* monoclinic Y3Zr3SbAs5 (space group Cm, No. 8): r2SCAN crystal density 6.229 g cm⁻³, nearest-neighbor distance averaged over all atoms 2.759 Å, unit cell dimension a 6.953 Å, unit-cell parameter b 12.02 Å, c 7.009 Å, angle β between the conventional lattice vectors a and c 109.3 deg
* tetragonal SrCuGe3 (space group I4mm, No. 107): rev-vdW-DF2 volume 21.0 Å3/atom
* tetragonal NbAuAl2 (space group P4/mmm, No. 123), ε_biax = +2% in the (100) plane, all other strains zero: PBEsol (remark: without LO-TO splitting) highest-frequency Γ mode without LO–TO splitting 311 cm⁻¹
* Zn2GaAl2 (space group I4/mmm): r2SCAN volume 17.6 Å3/atom